reaction TiCl4* + Al* → TiCl3* + AlCl* on Al-terminated γ-TiAl(110) precovered with 17.5 Al per nm², slab cell with a surface area of 1.37 nm² | rev-vdW-DF2 (remark: the barrier may be too low, as DFT didn't follow the whole path; DFT didn't follow the whole path) | dTS(Ti-Cl), breaking bond: 2.20 Å | forming Cl-Al bond distance at the TS: 6.08 Å | absolute value of the transition-state imaginary frequency, frozen slab: 34 cm^-1 | net QTAIM charge on the adsorbate in the transition state: -0.68 e | zero-point energy correction to the forward activation energy: -0.01 eV